Simulation summary

At the binary-encounter-Bethe (BEB) theory on G0W0 levels//ωB97X-D3(BJ) level, gaseous TaF5(PMe3) (name: pentafluoro(trimethylphosphine)tantalum) (remark: not checked against measurements) shows an electron-impact ionization rate coefficient (Maxwellian electrons, kT = 2 eV) of 1.7e-16 m³/s, an electron-impact ionization rate coefficient (Maxwellian electrons, kT = 3 eV) of 2e-15 m³/s, an electron-impact ionization rate coefficient (Maxwellian electrons, kT = 5 eV) of 1.8e-14 m³/s and an electron-impact ionization rate coefficient (Maxwellian electrons, kT = 10 eV) of 1.2e-13 m³/s.

At the binary-encounter-Bethe (BEB) theory on G0W0 levels//ωB97X-D3(BJ) level, gaseous SMe (name: methanethiyl radical) (remark: not checked against measurements) shows an electron-impact ionization rate coefficient (Maxwellian electrons, kT = 2 eV) of 2.6e-16 m³/s, an electron-impact ionization rate coefficient (Maxwellian electrons, kT = 3 eV) of 1.9e-15 m³/s, an electron-impact ionization rate coefficient (Maxwellian electrons, kT = 5 eV) of 1.1e-14 m³/s and an electron-impact ionization rate coefficient (Maxwellian electrons, kT = 10 eV) of 5.5e-14 m³/s.